Simulation summary

crystal & space group & case & functional & remark & result \\
\hline
PtCu$_{4}$(10$\bar{1}$1) surface & R$\bar{3}$m, #166 & 6.8 Å thick & r²SCAN & doubtful: it includes the strain energy of another functional's geometry & surface energy γ 1.77 J/m^2 \\
Pb2TeS & R-3m & (11-20) surface, 8.9 Å film & GGA-PBE & - & mean nearest-neighbour (NN) spacing 2.842 angstrom; film thickness measured between the outermost atomic centers 7.149 angstrom; separation of the closest pair of atoms 2.750 angstrom \\